Simulation summary

Calculations on a surface Zr atom (bonded to 6 O, and to Cl of the adsorbate; 1.1 Å below the adsorbate-free surface's top heavy atom) beside reacted SiMe3Cl (split into C3H9Si (on O) and Cl (on Zr)) on hydroxylated m-ZrO2(001) at a bridging OH coverage of 7.5 nm⁻² (surface coverage 0.93 nm⁻²) with PBEsol ΔSCF on r²SCAN+rVV10 geometries (remark: its lab check passed, but had no case like this; its calibration, in a metal, may not carry over; other products may be lower; less sure for a transition metal in a compound) yield a binding energy Eb of the zirconium 3d5/2 level with respect to the vacuum level of the surface without adsorbates (calibrated to one measured line) of 186.14 eV.